First-principles data

r2SCAN+rVV10 gives the system of one S atom and an unsupported 1H-WSe2 monolayer with one vacant Se site in its upper face (landing site when arriving from above) a max. harmonic vib. freq. of the guest (frozen host) of 366 cm-1, a guest harmonic frequency ω (mode 2 in descending order, sheet held rigid) of 331 cm-1 and a harmonic vib. freq. of the guest (3rd highest, fixed host) of 326 cm-1.
r2SCAN+rVV10 gives one Se atom on free-standing graphene with a trivacancy (at the penetration transition state) (remark: bonds of the sheet break open; within the noise) a 3rd highest guest frequency from a partial Hessian with the sheet frozen, negative if imaginary of -92 cm-1.
r2SCAN+rVV10 predicts that the system of one H atom and an unsupported 1H-WSe2 monolayer with one vacant Se site in its upper face (landing site when arriving from above) has a max. harmonic vib. freq. of the guest (frozen host) of 1197 cm-1, a guest harmonic frequency ω (mode 2 in descending order, sheet held rigid) of 1175 cm-1 and a harmonic vib. freq. of the guest (3rd highest, fixed host) of 381 cm-1.
r2SCAN+rVV10 predicts that one F atom on free-standing monolayer 1H-WS2 with two S vacancies, one in each face and as close as they can be (at the transition state for passing through) (remark: bonds of the sheet break open) has a max. harmonic vib. freq. of the guest (frozen host) of 477 cm-1, a guest harmonic frequency ω (mode 2 in descending order, sheet held rigid) of 461 cm-1 and a 3rd highest guest frequency from a partial Hessian with the sheet frozen, negative if imaginary of -256 cm-1.